First-principles data

Within DFT (PBEsol), Zr₃CuAl₃Ge₂ (P6̄2m, no. 189) is found to have a formation energy of -0.65 eV/atom.